| Compound | Symmetry | System | Method | Result |
|---|---|---|---|---|
| MnO$_{6}$SrTe | P312 | - | DD-r²SCANH | calculated largest energy gap near the Fermi level 4.786 eV; calculated HOMO-LUMO energy gap ΔE$_{HL}$ 4.786 eV; largest atomic spin magnetic moment 2.801 μ_B |
| C$_{3}$HfTa$_{2}$V | P1 | - | DFT-r2SCAN | V/N 12.3 Å³/atom |
| CuHfPdTi | P4mm | (110) slab, 9.1 Å thin film | MGGAC | E$_{vac}$ − E$_{F}$ 4.39 eV |
| AgNi$_{5}$Te$_{8}$ | I$\bar{4}$m2 | - | optB86b-vdW | DOS within ~0.4 eV of E$_{F}$ 0.656 states/eV per atom |